Relaxed structures from a DFT study of Ge on Si's site at the C core of the basal 90° Shockley partial in SiC (P63mc)

They can include metastable forms and reference structures, such as a clean host or a free molecule. Learned potentials proposed many of the starting structures, and made any amorphous part.

The defect in the dipole's cell (C448GeSi447, charge +2), relaxed in r2SCAN:
896
Lattice="19.5304 -20.1947 -1.4829 17.7455 20.1947 1.5496 0 0 12.3107" pbc="T T T"
C 7.009 -2.979 -0.084
Si 5.331 -2.253 -0.103
C 19.091 -17.968 -0.032
Si 20.893 -17.343 -0.032
C 15.686 -15.421 -0.013
C 20.979 -15.45 -0.01
Si 17.464 -14.796 -0.008
Si 22.775 -14.826 -0.004
C 17.498 -12.905 0.014
C 22.812 -12.92 0.023
Si 15.737 -12.27 0.015
Si 21.041 -12.285 0.021
Si 26.389 -12.313 0.048
C 10.429 -10.412 0.025
C 15.736 -10.393 0.034
C 21.051 -10.389 0.04
Si 13.964 -9.773 0.034
Si 19.272 -9.758 0.041
Si 24.618 -9.75 0.049
C 8.648 -7.949 0.006
Si 10.42 -7.353 0.038
C 31.808 -5.316 0.027
Si 6.933 -4.851 -0.033
Si 28.177 -4.594 0.036
C 33.724 -2.809 -0.006
C 28.167 -2.613 0.001
Si 31.957 -2.159 -0.02
C 26.399 -10.395 0.053
C 13.942 -7.897 0.052
C 19.251 -7.861 0.061
C 24.615 -7.831 0.065
C 29.972 -7.827 0.052
Si 15.697 -7.255 0.061
Si 21.022 -7.231 0.066
Si 26.397 -7.187 0.066
C 10.413 -5.506 0.062
C 15.646 -5.372 0.086
C 20.97 -5.337 0.088
C 26.382 -5.261 0.08
Si 12.139 -4.816 0.086
Si 17.393 -4.726 0.091
Si 22.738 -4.697 0.094
C 12.085 -2.932 0.133
C 17.282 -2.833 0.115
C 22.629 -2.799 0.123
Si 15.484 -2.217 0.125
Si 20.797 -2.19 0.118
Si 26.238 -2.098 0.129
C 20.594 -0.303 0.136
Si 18.776 0.326 0.128
Si 10.321 -2.407 0.158
C 15.262 -0.332 0.153
Si 13.431 0.28 0.199
Si 24.05 0.383 0.187
C 25.881 -0.223 0.3
C 9.898 -0.575 0.456
C 8.31 -0.569 1.107
C 29.578 -0.199 1.307
C 4.432 -2.874 1.447
Si 7.89 -2.396 1.444
C 2.922 -0.317 1.411
Si 4.756 0.293 1.364
Si 31.409 0.402 1.435
C 4.934 2.184 1.428
Si 6.781 2.765 1.45
Si 18.242 -17.327 1.508
C 23.654 -15.471 1.531
C 18.324 -15.439 1.528
Si 14.835 -14.768 1.529
Si 20.11 -14.809 1.532
Si 7.766 -7.347 1.538
C 7.779 -5.493 1.521
C 30.988 -2.758 1.531
Si 2.708 -2.213 1.45
Si 34.661 -2.188 1.527
Si 29.197 -2.075 1.503
C 34.859 -0.291 1.493
Si 36.675 0.337 1.502
C 31.58 2.281 1.503
Si 33.362 2.892 1.514
Si 28.169 3.032 1.529
C 6.819 4.676 1.494
C 28.181 4.871 1.543
Si 29.95 5.461 1.541
Si 10.43 10.434 1.544
C 15.798 12.311 1.53
C 21.099 12.285 1.534
Si 17.583 12.932 1.527
Si 22.87 12.89 1.535
Si 12.241 12.97 1.528
C 17.64 14.826 1.505
C 22.906 14.765 1.511
Si 14.095 15.482 1.503
Si 19.432 15.452 1.501
C 19.546 17.35 1.47
Si 17.803 17.995 1.471
C 14.856 -12.89 1.551
C 20.149 -12.911 1.555
C 25.487 -12.946 1.577
Si 13.093 -12.264 1.552
Si 18.383 -12.279 1.556
Si 23.712 -12.296 1.567
C 13.088 -10.402 1.569
C 18.388 -10.391 1.576
C 23.724 -10.389 1.584
Si 11.314 -9.8 1.567
Si 16.614 -9.76 1.577
Si 21.942 -9.755 1.583
Si 27.291 -9.752 1.595
C 11.302 -7.942 1.578
C 16.589 -7.872 1.597
C 21.928 -7.85 1.602
C 27.295 -7.821 1.601
Si 13.054 -7.293 1.593
Si 18.352 -7.241 1.603
Si 23.706 -7.214 1.607
Si 29.079 -7.181 1.589
C 13.02 -5.421 1.62
C 18.297 -5.353 1.626
C 23.667 -5.311 1.626
C 29.09 -5.241 1.576
Si 9.543 -4.917 1.603
Si 14.753 -4.749 1.63
Si 20.055 -4.714 1.631
Si 25.445 -4.656 1.629
Si 30.92 -4.668 1.563
C 21.258 2.231 1.645
C 26.438 2.389 1.637
Si 17.705 2.84 1.64
Si 22.988 2.886 1.643
C 12.24 4.673 1.605
C 17.619 4.727 1.611
C 22.926 4.764 1.61
Si 8.627 5.286 1.561
Si 14.023 5.332 1.604
Si 19.38 5.369 1.607
Si 24.664 5.438 1.596
C 8.636 7.22 1.555
C 13.994 7.24 1.579
C 19.342 7.26 1.583
C 24.646 7.303 1.578
C 29.954 7.324 1.56
Si 12.205 7.862 1.57
Si 17.559 7.881 1.578
Si 22.869 7.9 1.579
Si 28.181 7.93 1.564
C 12.207 9.778 1.551
C 17.551 9.773 1.557
C 22.857 9.768 1.563
Si 15.776 10.407 1.551
Si 21.088 10.4 1.556
Si 26.397 10.386 1.566
C 9.559 -3.089 1.668
C 14.655 -2.857 1.662
C 19.941 -2.819 1.654
C 25.36 -2.748 1.665
Si 12.869 -2.259 1.682
Si 18.129 -2.201 1.655
Si 23.493 -2.166 1.666
C 17.932 -0.315 1.669
C 23.245 -0.281 1.714
Si 16.111 0.311 1.682
Si 21.425 0.343 1.678
C 10.52 2.086 1.654
C 15.945 2.203 1.65
Si 12.31 2.77 1.65
C 12.582 -0.376 1.765
Si 10.709 0.186 1.894
Si 26.605 0.553 1.866
Si 7.492 0.205 2.748
Si 28.851 0.563 2.823
C 5.616 -0.36 2.875
C 19.094 -17.968 3.044
Si 20.899 -17.343 3.043
Si 6.933 -4.852 3.046
C 7.008 -2.98 2.994
Si 5.33 -2.253 2.974
C 32.209 -0.265 2.986
Si 2.068 0.323 2.959
Si 34.028 0.356 3.027
C 7.686 2.104 2.974
C 2.233 2.214 2.982
C 29.008 2.396 3.047
Si 4.053 2.827 2.976
Si 30.771 2.957 3.049
Si 5.93 5.332 3.035
C 14.971 14.843 3.045
C 20.286 14.809 3.045
Si 22.068 15.424 3.041
Si 16.775 15.465 3.041
C 16.885 17.365 3.015
C 15.686 -15.421 3.065
C 20.98 -15.45 3.067
Si 17.463 -14.795 3.07
Si 22.775 -14.826 3.074
C 17.498 -12.905 3.091
C 22.813 -12.921 3.1
Si 15.737 -12.269 3.093
Si 21.041 -12.285 3.099
Si 26.389 -12.317 3.123
C 10.429 -10.412 3.102
C 15.736 -10.393 3.112
C 21.051 -10.39 3.118
C 26.398 -10.398 3.129
Si 13.964 -9.773 3.112
Si 19.272 -9.758 3.119
Si 24.619 -9.752 3.127
C 8.648 -7.949 3.083
C 13.942 -7.897 3.13
C 19.251 -7.861 3.139
C 24.615 -7.832 3.142
C 29.972 -7.828 3.129
Si 10.42 -7.353 3.116
Si 15.697 -7.255 3.139
Si 21.022 -7.232 3.144
Si 26.397 -7.187 3.143
C 10.413 -5.506 3.141
C 31.808 -5.316 3.105
Si 28.177 -4.594 3.113
C 33.724 -2.809 3.071
C 28.167 -2.613 3.079
Si 31.957 -2.159 3.058
C 34.196 2.242 3.051
Si 9.548 2.691 3.141
C 9.529 4.626 3.119
C 14.94 4.711 3.149
C 25.55 4.834 3.135
C 30.811 4.821 3.074
Si 11.322 5.295 3.134
Si 16.711 5.355 3.145
Si 22.031 5.388 3.144
Si 27.303 5.476 3.093
C 11.311 7.22 3.111
C 16.673 7.253 3.121
C 21.998 7.27 3.121
C 27.297 7.33 3.101
Si 9.531 7.862 3.095
Si 14.885 7.873 3.115
Si 20.22 7.887 3.118
Si 25.521 7.92 3.113
C 9.537 9.787 3.083
C 14.882 9.773 3.093
C 20.208 9.769 3.098
C 25.511 9.776 3.106
Si 13.105 10.414 3.087
Si 18.438 10.405 3.092
Si 23.737 10.39 3.099
C 13.125 12.329 3.07
C 18.456 12.301 3.07
C 23.739 12.261 3.079
Si 14.919 12.943 3.066
Si 20.233 12.92 3.068
C 15.646 -5.372 3.164
C 20.971 -5.338 3.165
C 26.382 -5.26 3.157
Si 12.139 -4.816 3.163
Si 17.393 -4.726 3.169
Si 22.738 -4.697 3.172
C 12.085 -2.932 3.211
C 17.282 -2.833 3.192
C 22.629 -2.799 3.2
Si 10.321 -2.407 3.235
Si 15.484 -2.217 3.203
Si 20.797 -2.19 3.195
Si 26.238 -2.098 3.207
C 15.263 -0.332 3.23
C 20.594 -0.303 3.213
Si 18.776 0.326 3.206
C 13.253 2.171 3.201
C 18.613 2.216 3.183
C 23.875 2.264 3.189
Si 15.024 2.819 3.184
Si 20.36 2.856 3.179
Si 25.571 2.981 3.174
C 20.28 4.739 3.15
Si 13.432 0.28 3.277
Si 24.05 0.383 3.265
C 25.881 -0.223 3.378
C 9.898 -0.573 3.532
C 8.309 -0.56 4.179
C 29.578 -0.199 4.384
Si 4.756 0.293 4.442
C 4.432 -2.874 4.525
Si 7.889 -2.392 4.519
Si 2.709 -2.213 4.528
C 2.923 -0.317 4.489
Si 31.409 0.402 4.513
C 4.934 2.184 4.506
Si 6.778 2.766 4.515
C 19.547 17.351 4.547
Si 17.804 17.995 4.548
C 17.993 19.892 4.523
Si 18.242 -17.327 4.584
C 23.654 -15.471 4.609
C 18.324 -15.439 4.605
Si 14.835 -14.768 4.607
Si 20.11 -14.809 4.609
C 14.856 -12.89 4.628
C 20.149 -12.911 4.633
Si 13.093 -12.264 4.63
Si 18.383 -12.279 4.634
Si 23.712 -12.296 4.645
C 13.088 -10.402 4.647
Si 11.314 -9.801 4.644
Si 7.766 -7.347 4.616
C 7.779 -5.494 4.599
Si 30.92 -4.668 4.641
C 30.988 -2.758 4.609
Si 34.661 -2.188 4.604
Si 29.197 -2.075 4.581
C 34.86 -0.291 4.57
Si 36.677 0.337 4.579
C 31.579 2.281 4.58
Si 33.361 2.892 4.592
Si 28.169 3.032 4.607
C 6.819 4.676 4.572
C 28.181 4.871 4.621
Si 8.627 5.285 4.639
Si 29.95 5.461 4.619
C 8.636 7.218 4.633
C 29.954 7.324 4.638
Si 12.205 7.862 4.647
Si 28.181 7.93 4.641
C 12.207 9.778 4.628
C 17.551 9.773 4.635
C 22.857 9.768 4.64
Si 10.43 10.433 4.621
Si 15.776 10.407 4.629
Si 21.088 10.4 4.634
Si 26.397 10.385 4.644
C 15.798 12.311 4.608
C 21.099 12.285 4.612
Si 17.583 12.932 4.605
Si 22.87 12.89 4.613
Si 12.241 12.97 4.606
C 17.64 14.827 4.583
C 22.906 14.765 4.589
Si 14.095 15.482 4.581
Si 19.432 15.453 4.578
C 25.487 -12.945 4.654
C 18.388 -10.391 4.654
C 23.724 -10.389 4.661
Si 16.614 -9.76 4.655
Si 21.942 -9.755 4.661
Si 27.291 -9.752 4.671
C 11.303 -7.942 4.655
C 16.589 -7.872 4.675
C 21.928 -7.85 4.68
C 27.295 -7.821 4.678
Si 13.054 -7.293 4.671
Si 18.352 -7.241 4.681
Si 23.706 -7.214 4.684
Si 29.079 -7.181 4.667
C 13.02 -5.422 4.698
C 18.297 -5.353 4.703
C 23.667 -5.311 4.704
C 29.09 -5.241 4.654
Si 9.542 -4.916 4.681
Si 14.753 -4.749 4.707
Si 20.055 -4.714 4.708
Si 25.445 -4.656 4.707
C 9.557 -3.086 4.745
C 14.655 -2.857 4.739
C 19.941 -2.819 4.732
C 25.36 -2.748 4.743
Si 18.129 -2.201 4.733
Si 23.493 -2.166 4.743
C 17.932 -0.315 4.746
C 10.515 2.085 4.726
C 15.946 2.203 4.728
C 21.258 2.231 4.722
C 26.438 2.389 4.715
Si 12.309 2.769 4.726
Si 17.705 2.84 4.717
Si 22.988 2.886 4.721
C 12.24 4.672 4.682
C 17.619 4.727 4.689
C 22.926 4.764 4.687
Si 14.023 5.332 4.681
Si 19.38 5.369 4.684
Si 24.664 5.438 4.673
C 13.993 7.24 4.656
C 19.342 7.26 4.661
C 24.646 7.303 4.655
Si 17.559 7.882 4.656
Si 22.869 7.9 4.657
Si 12.87 -2.259 4.76
C 12.582 -0.376 4.842
C 23.245 -0.281 4.792
Si 16.112 0.311 4.76
Si 21.425 0.343 4.756
Si 26.605 0.553 4.945
Si 10.708 0.185 4.971
Si 7.493 0.206 5.822
Si 28.851 0.563 5.901
C 5.616 -0.36 5.953
Si 2.068 0.323 6.037
C 7.686 2.104 6.037
C 19.091 -17.968 6.12
Si 20.893 -17.343 6.118
C 15.686 -15.421 6.142
C 20.979 -15.45 6.144
Si 17.464 -14.796 6.147
Si 6.933 -4.852 6.122
C 7.007 -2.98 6.07
C 33.724 -2.809 6.149
Si 5.33 -2.253 6.051
Si 31.957 -2.159 6.135
C 32.209 -0.265 6.063
Si 34.029 0.356 6.105
C 2.234 2.214 6.059
C 34.196 2.242 6.128
C 29.008 2.396 6.124
Si 4.054 2.827 6.054
Si 30.771 2.957 6.126
Si 5.93 5.332 6.112
C 13.125 12.329 6.147
C 18.456 12.301 6.148
Si 14.919 12.943 6.143
Si 20.233 12.92 6.146
C 14.971 14.843 6.123
C 20.286 14.809 6.122
Si 22.068 15.424 6.118
Si 16.775 15.465 6.118
C 16.885 17.366 6.092
Si 22.775 -14.825 6.151
C 17.498 -12.905 6.169
C 22.812 -12.92 6.177
Si 15.737 -12.27 6.171
Si 21.041 -12.285 6.176
Si 26.388 -12.313 6.199
C 10.429 -10.412 6.18
C 15.736 -10.393 6.189
C 21.051 -10.389 6.196
C 26.399 -10.395 6.206
Si 13.964 -9.773 6.19
Si 19.272 -9.758 6.197
Si 24.618 -9.75 6.204
C 8.648 -7.949 6.161
C 13.942 -7.897 6.208
C 19.251 -7.861 6.216
C 24.615 -7.831 6.22
C 29.972 -7.827 6.206
Si 10.42 -7.353 6.194
Si 15.697 -7.255 6.217
Si 21.022 -7.231 6.222
Si 26.397 -7.187 6.221
C 10.413 -5.506 6.218
C 15.646 -5.372 6.242
C 20.97 -5.337 6.243
C 26.382 -5.26 6.235
C 31.808 -5.316 6.182
Si 12.139 -4.816 6.241
Si 17.393 -4.726 6.246
Si 22.738 -4.697 6.249
Si 28.177 -4.594 6.191
C 28.167 -2.613 6.156
Si 9.549 2.692 6.216
C 9.529 4.626 6.197
C 14.94 4.711 6.226
C 20.28 4.739 6.228
C 25.55 4.834 6.213
C 30.811 4.821 6.152
Si 11.322 5.295 6.211
Si 16.711 5.355 6.222
Si 22.031 5.388 6.222
Si 27.303 5.476 6.17
C 11.311 7.22 6.188
C 16.674 7.253 6.198
C 21.998 7.27 6.199
C 27.297 7.33 6.179
Si 9.531 7.862 6.173
Si 14.885 7.873 6.192
Si 20.22 7.887 6.196
Si 25.521 7.92 6.19
C 9.537 9.787 6.161
C 14.883 9.773 6.171
C 20.208 9.769 6.176
C 25.511 9.776 6.184
Si 13.105 10.414 6.164
Si 18.438 10.405 6.17
Si 23.737 10.39 6.176
C 23.739 12.261 6.157
C 12.086 -2.932 6.288
C 17.283 -2.833 6.27
C 22.629 -2.799 6.278
Si 10.322 -2.407 6.313
Si 15.484 -2.217 6.28
Si 20.797 -2.19 6.273
Si 26.238 -2.098 6.285
C 15.263 -0.332 6.308
C 20.594 -0.303 6.291
Si 18.776 0.326 6.283
Si 24.05 0.383 6.342
C 13.254 2.171 6.276
C 18.613 2.216 6.26
C 23.874 2.264 6.266
Si 15.025 2.819 6.261
Si 20.36 2.856 6.256
Si 25.571 2.981 6.252
Si 13.432 0.28 6.354
C 25.881 -0.223 6.455
C 9.899 -0.574 6.609
C 8.312 -0.565 7.25
C 29.579 -0.199 7.462
Si 4.757 0.293 7.52
C 4.432 -2.874 7.603
Si 7.89 -2.395 7.594
Si 2.708 -2.213 7.606
C 2.922 -0.317 7.567
C 34.859 -0.291 7.648
Si 31.409 0.402 7.591
C 4.935 2.184 7.585
Si 6.782 2.766 7.579
C 19.547 17.351 7.624
Si 17.804 17.995 7.626
C 17.993 19.892 7.6
Si 18.242 -17.328 7.662
C 23.654 -15.47 7.686
C 18.324 -15.439 7.683
Si 14.835 -14.768 7.685
Si 20.11 -14.809 7.687
C 14.856 -12.89 7.706
C 20.149 -12.911 7.711
C 25.484 -12.935 7.728
Si 13.093 -12.264 7.708
Si 18.383 -12.279 7.712
Si 23.71 -12.292 7.722
C 13.088 -10.402 7.724
C 18.388 -10.391 7.731
C 23.723 -10.387 7.739
Si 11.314 -9.8 7.722
Si 16.614 -9.76 7.732
Si 21.941 -9.754 7.739
Si 27.291 -9.751 7.749
C 11.302 -7.942 7.733
Si 7.766 -7.347 7.694
Si 13.054 -7.293 7.749
Si 29.079 -7.181 7.744
C 7.779 -5.493 7.676
C 29.09 -5.241 7.731
Si 30.92 -4.668 7.718
C 30.988 -2.758 7.687
Si 34.661 -2.188 7.682
Si 29.198 -2.075 7.659
Si 36.676 0.337 7.656
C 31.58 2.28 7.658
Si 33.362 2.892 7.669
Si 28.169 3.033 7.684
C 6.819 4.676 7.65
C 28.181 4.871 7.698
Si 8.627 5.286 7.717
Si 29.95 5.461 7.696
C 8.635 7.22 7.711
C 13.994 7.24 7.734
C 19.342 7.26 7.738
C 24.646 7.303 7.733
C 29.954 7.324 7.716
Si 12.205 7.862 7.725
Si 17.559 7.882 7.734
Si 22.869 7.9 7.734
Si 28.181 7.93 7.719
C 12.207 9.778 7.706
C 17.551 9.773 7.712
C 22.857 9.768 7.718
Si 10.43 10.434 7.698
Si 15.776 10.407 7.706
Si 21.088 10.4 7.711
Si 26.397 10.386 7.722
C 15.798 12.311 7.685
C 21.099 12.285 7.689
Si 17.583 12.932 7.683
Si 22.87 12.89 7.69
Si 12.241 12.97 7.683
C 17.64 14.827 7.661
C 22.906 14.765 7.666
Si 14.096 15.482 7.658
Si 19.432 15.453 7.656
C 16.589 -7.872 7.752
C 21.928 -7.849 7.757
C 27.295 -7.821 7.756
Si 18.352 -7.241 7.758
Si 23.706 -7.214 7.762
C 13.02 -5.421 7.776
C 18.297 -5.353 7.781
C 23.667 -5.31 7.782
Si 9.542 -4.916 7.758
Si 14.753 -4.749 7.785
Si 20.055 -4.714 7.786
Si 25.445 -4.656 7.784
C 9.558 -3.087 7.822
C 14.655 -2.857 7.817
C 19.941 -2.819 7.809
C 25.36 -2.748 7.821
Si 12.87 -2.259 7.837
Si 18.129 -2.201 7.81
Si 23.493 -2.166 7.821
C 17.932 -0.315 7.824
Si 16.111 0.311 7.838
Si 21.425 0.343 7.833
C 10.524 2.085 7.799
C 15.945 2.203 7.806
C 21.258 2.231 7.8
C 26.438 2.389 7.793
Si 12.312 2.77 7.801
Si 17.705 2.84 7.795
Si 22.987 2.886 7.799
C 12.241 4.673 7.76
C 17.619 4.727 7.766
C 22.926 4.764 7.765
Si 14.023 5.332 7.759
Si 19.38 5.369 7.762
Si 24.664 5.438 7.751
C 12.583 -0.377 7.919
C 23.244 -0.281 7.87
Si 10.711 0.186 8.046
Si 26.605 0.553 8.022
Si 7.5 0.195 8.892
C 5.617 -0.359 9.03
Si 28.85 0.563 8.978
C 7.009 -2.978 9.148
Si 5.331 -2.253 9.129
C 32.209 -0.265 9.141
Si 2.064 0.322 9.113
C 7.722 2.082 9.065
C 2.223 2.213 9.133
Si 4.037 2.827 9.125
C 19.092 -17.969 9.199
Si 20.895 -17.343 9.198
C 15.686 -15.421 9.22
C 20.98 -15.45 9.222
Si 17.464 -14.796 9.225
Si 22.775 -14.825 9.229
C 17.498 -12.905 9.247
Si 15.737 -12.27 9.248
C 8.648 -7.949 9.239
Si 6.934 -4.85 9.2
C 33.724 -2.809 9.226
C 28.167 -2.613 9.234
Si 31.957 -2.159 9.213
Si 34.029 0.356 9.182
C 34.196 2.242 9.206
C 29.008 2.396 9.202
Si 30.771 2.957 9.204
C 30.811 4.821 9.23
Si 5.927 5.347 9.184
Si 27.303 5.476 9.248
Si 9.533 7.866 9.249
C 9.537 9.79 9.238
C 14.882 9.773 9.249
Si 13.105 10.414 9.242
Si 18.438 10.405 9.248
C 13.125 12.329 9.225
C 18.456 12.301 9.225
C 23.739 12.261 9.235
Si 14.919 12.943 9.221
Si 20.233 12.92 9.223
C 14.971 14.843 9.2
C 20.286 14.809 9.2
Si 22.068 15.424 9.196
Si 16.775 15.465 9.196
C 16.885 17.365 9.17
C 22.813 -12.919 9.256
Si 21.041 -12.285 9.254
Si 26.388 -12.314 9.279
C 10.429 -10.412 9.258
C 15.736 -10.393 9.267
C 21.051 -10.389 9.273
C 26.398 -10.395 9.285
Si 13.964 -9.773 9.267
Si 19.272 -9.758 9.274
Si 24.618 -9.75 9.282
C 13.942 -7.897 9.286
C 19.251 -7.861 9.294
C 24.615 -7.831 9.298
C 29.972 -7.827 9.284
Si 10.42 -7.353 9.272
Si 15.697 -7.255 9.294
Si 21.022 -7.231 9.299
Si 26.397 -7.186 9.299
C 10.412 -5.505 9.296
C 15.646 -5.372 9.319
C 20.97 -5.337 9.32
C 26.382 -5.26 9.313
C 31.808 -5.316 9.26
Si 12.139 -4.816 9.319
Si 17.393 -4.726 9.324
Si 22.738 -4.697 9.327
Si 28.177 -4.594 9.269
C 17.282 -2.833 9.348
C 18.613 2.216 9.338
C 23.874 2.264 9.344
Si 9.558 2.69 9.285
Si 15.024 2.819 9.339
Si 20.359 2.856 9.334
Si 25.571 2.981 9.329
C 9.528 4.626 9.274
C 14.939 4.711 9.304
C 20.28 4.739 9.306
C 25.55 4.834 9.291
Si 11.322 5.295 9.288
Si 16.711 5.355 9.3
Si 22.031 5.388 9.3
C 11.312 7.22 9.266
C 16.673 7.253 9.276
C 21.998 7.27 9.277
C 27.297 7.33 9.256
Si 14.885 7.873 9.27
Si 20.22 7.887 9.274
Si 25.521 7.92 9.268
C 20.208 9.769 9.254
C 25.511 9.776 9.262
Si 23.737 10.39 9.254
C 12.085 -2.932 9.366
C 22.629 -2.799 9.356
Si 10.32 -2.406 9.39
Si 15.484 -2.217 9.358
Si 20.797 -2.189 9.351
Si 26.238 -2.098 9.362
C 15.263 -0.332 9.385
C 20.594 -0.303 9.369
Si 13.431 0.28 9.432
Si 18.776 0.326 9.361
Si 24.049 0.382 9.42
C 13.252 2.172 9.355
C 25.88 -0.223 9.533
C 9.898 -0.572 9.686
C 8.309 -0.557 10.334
C 29.579 -0.199 10.54
C 2.915 -0.324 10.645
Si 4.744 0.282 10.597
Si 18.242 -17.328 10.741
C 4.431 -2.874 10.68
Si 7.889 -2.391 10.675
Si 2.705 -2.216 10.683
Si 29.198 -2.075 10.736
C 34.859 -0.291 10.726
Si 36.676 0.336 10.735
Si 31.409 0.402 10.668
C 4.864 2.164 10.662
C 31.58 2.28 10.736
Ge 6.774 2.768 10.666
Si 33.362 2.892 10.747
C 6.821 4.746 10.728
C 17.64 14.826 10.738
C 22.906 14.766 10.744
Si 14.095 15.482 10.736
Si 19.432 15.452 10.733
C 19.546 17.35 10.701
Si 17.803 17.995 10.703
C 17.991 19.892 10.677
C 23.654 -15.471 10.764
C 18.324 -15.439 10.761
Si 14.835 -14.768 10.763
Si 20.11 -14.809 10.765
C 14.856 -12.89 10.784
C 20.149 -12.911 10.788
C 25.485 -12.936 10.814
Si 13.093 -12.264 10.785
Si 18.383 -12.279 10.789
Si 23.71 -12.292 10.801
C 13.088 -10.402 10.802
C 18.388 -10.391 10.809
C 23.723 -10.387 10.817
Si 11.314 -9.8 10.8
Si 16.614 -9.76 10.81
Si 21.941 -9.754 10.816
Si 27.291 -9.751 10.828
C 11.302 -7.942 10.811
C 16.589 -7.872 10.83
C 21.928 -7.849 10.835
C 27.295 -7.821 10.834
Si 7.766 -7.347 10.771
Si 13.054 -7.293 10.826
Si 18.352 -7.241 10.836
Si 23.706 -7.214 10.84
Si 29.079 -7.181 10.822
C 7.779 -5.492 10.754
C 29.09 -5.241 10.809
Si 9.542 -4.915 10.836
Si 30.92 -4.668 10.796
C 30.988 -2.758 10.764
Si 34.661 -2.188 10.759
Si 28.169 3.032 10.762
C 12.24 4.673 10.837
C 17.619 4.727 10.844
C 22.926 4.764 10.843
C 28.181 4.871 10.776
Si 8.634 5.301 10.795
Si 14.023 5.332 10.836
Si 19.38 5.369 10.84
Si 24.664 5.438 10.829
Si 29.95 5.461 10.774
C 8.641 7.229 10.788
C 13.994 7.24 10.812
C 19.342 7.26 10.816
C 24.646 7.303 10.811
C 29.954 7.324 10.793
Si 12.205 7.862 10.803
Si 17.559 7.881 10.811
Si 22.869 7.9 10.812
Si 28.181 7.93 10.797
C 12.207 9.778 10.784
C 17.551 9.773 10.79
C 22.857 9.769 10.796
Si 10.43 10.434 10.777
Si 15.776 10.407 10.784
Si 21.088 10.4 10.789
Si 26.397 10.386 10.799
C 15.798 12.311 10.763
C 21.099 12.285 10.767
Si 17.583 12.932 10.76
Si 22.871 12.89 10.768
Si 12.241 12.97 10.761
C 13.02 -5.421 10.853
C 18.297 -5.353 10.858
C 23.667 -5.31 10.859
Si 14.753 -4.749 10.863
Si 20.055 -4.714 10.864
Si 25.445 -4.656 10.862
C 9.557 -3.085 10.901
C 14.655 -2.857 10.895
C 19.941 -2.819 10.887
C 25.36 -2.748 10.898
Si 12.869 -2.258 10.915
Si 18.129 -2.201 10.888
Si 23.493 -2.166 10.899
C 17.932 -0.315 10.902
C 23.244 -0.281 10.948
Si 16.111 0.311 10.915
Si 21.425 0.343 10.911
C 10.513 2.085 10.882
C 15.945 2.203 10.883
C 21.257 2.231 10.878
C 26.438 2.389 10.87
Si 12.308 2.769 10.881
Si 17.704 2.84 10.873
Si 22.987 2.886 10.876
C 12.582 -0.376 10.997
Si 10.707 0.186 11.126
Si 26.605 0.553 11.099
Si 7.498 0.198 11.99
C 5.616 -0.359 12.108
Si 28.851 0.563 12.055
C 32.209 -0.265 12.219
Si 2.064 0.322 12.193
C 2.223 2.213 12.219
Si 4.037 2.826 12.215
C 16.885 17.365 12.248
Si 34.029 0.356 12.26
C 7.716 2.078 12.255
C 34.196 2.242 12.284
C 29.008 2.396 12.28
Si 30.771 2.957 12.282
C 30.811 4.821 12.307
Si 5.926 5.346 12.274
Si 27.303 5.476 12.326
C 11.312 7.22 12.344
C 27.297 7.33 12.334
Si 9.533 7.866 12.329
Si 14.885 7.873 12.348
Si 25.521 7.92 12.346
C 9.537 9.79 12.317
C 14.882 9.773 12.326
C 20.208 9.769 12.331
C 25.511 9.776 12.339
Si 13.105 10.414 12.32
Si 18.438 10.405 12.325
Si 23.737 10.39 12.332
C 13.125 12.329 12.303
C 18.456 12.301 12.303
C 23.739 12.261 12.312
Si 14.919 12.943 12.299
Si 20.233 12.92 12.301
C 14.971 14.843 12.278
C 20.286 14.809 12.277
Si 22.068 15.424 12.274
Si 16.775 15.465 12.273
C 13.251 2.172 12.433
C 18.613 2.216 12.416
C 23.875 2.264 12.422
Si 9.557 2.69 12.381
Si 15.023 2.819 12.417
Si 20.359 2.856 12.412
Si 25.571 2.981 12.407
C 9.529 4.627 12.352
C 14.939 4.711 12.382
C 20.28 4.739 12.383
C 25.55 4.834 12.368
Si 11.322 5.296 12.367
Si 16.711 5.355 12.378
Si 22.031 5.388 12.377
C 16.673 7.253 12.354
C 21.998 7.27 12.355
Si 20.22 7.887 12.351
C 17.991 19.892 13.756
